Computed values

Task: estimate the r²SCAN molecular dynamics result for the recoil ejection of O from the surface of Ru(0001), with a quarter layer of O in hcp hollows (2×2) (T = 0 K, cell area A = 1.01 nm², E$_{recoil}$ = 6.322 eV, outward and ⊥ surface, outermost O bound to 3 substrate Ru atoms, single trajectory).
Answer: instantaneous restoring force experienced by O at time 6.41 fs 4.36 eV/Å, instantaneous restoring force experienced by O at time 14.41 fs 4.35 eV/Å, instantaneous restoring force experienced by O at time 26.23 fs 1.39 eV/Å, instantaneous restoring force experienced by O at time 39.73 fs 0.64 eV/Å and instantaneous restoring force experienced by O at time 60.73 fs 0.24 eV/Å